Calculated properties

MACE-MPA-0 (machine-learned potential) run on Ta₄Mo₃ in I4/mmm finished: formation energy from the elements = -0.18 eV per atom